First-principles data

Task: estimate the PBEsol result for a two-dimensional crystal of MoSSe.
Answer: mean distance to the nearest neighbour 2.448 Å, height between the outermost atoms 3.336 Å, lattice constant a 3.163 Å and mean distance from the Mo site to its 6 nearest neighbours 2.475 Å